Simulation summary

HSE06 on r²SCAN geometries run on amorphous In-Zn oxide (In:Zn = 1:1), O atom (bonded to 3 In and 1 Zn; 3.19 Å from the defect) at interstitial H (charge +1; as a hydroxyl; nearest metals In at 2.4 Å, Zn at 2.4 Å, In at 2.7 Å, Zn at 2.7 Å and In at 2.7 Å) (remark: such values missed their lab check; a learned potential made the glass) finished: C_Q (e²qQ/h) of ¹⁷O = -3.10 MHz
RPBE run on diffusion of the pair of substitutional Mn and a vacancy on Si sites in bulk C11b MoSi2 (remark: not checked against measurements) finished: migration energy barrier = 0.68 eV
PBE0-D3(BJ)//ωB97X-D3(BJ) run on gas-phase reaction of ScBr3 with CH3C(O)OH to form Sc(CH3C(O)O)Br2 by proton transfer and HBr elimination (remark: the same calculation in ωB97M-V missed its lab check on activation energies; the saddle lies below the separated products) finished: 298 K activation enthalpy for the singlet channel measured from the separated-reactant asymptote = -77.1 kJ mol⁻¹
r²SCAN with HSE06 band edges run on wurtzite beryllium monoxide (space group P63mc), Gd-for-Be substitution (Gd(Be)) (remark: the carriers may be the host's own; this method missed its lab check) finished: most positive stable charge state = 1 e